compound; symmetry; case; functional; result
NbCu2; P63/mmc; -; HSE06; computed band gap 0.00 eV
BaSrZn2SiSn; P3m1; neutral Zn-site vacancy (next to 3 Sn), 24-atom cell, from the pure elements; PBEsol; formation energy 0.85 eV
Rb2PdH4; P42/mnm; (100) surface plane, 11.6 Å film; PBEsol; electron affinity 1.53 eV
Ti2NbPd; P4/mmm; (110) surface plane, 11.2 Å film; r2SCAN; density of states within about 0.2 eV of the Fermi level 1.228 states/eV per atom